Computed values

crystal, space group, case, method, remark, result
orthorhombic In₂AlP₃, "Imm2, orthorhombic", "(010)-oriented surface, 18.2 Å slab", PBE+D3(BJ), -, electron affinity (EA) 3.93 eV
NiCu, C2/m, -, vdW-DF-C09, -, magnetic moment 0.02 μ_B/atom
orthorhombic CoPtGeSi, "Pmn2₁, orthorhombic", "(100)-oriented surface, 7.0 Å slab", GGA-PBEsol, -, DOS within ~0.2 eV of EF 0.681 states/eV per atom
tetragonal LaGdPt₂Bi₂, "P-4m2, tetragonal", -, PW91+U, doubtful: it includes the strain energy of another functional's geometry, formation energy referenced to the F-43m phases of GdPtBi and LaPtBi 5.162 meV/atom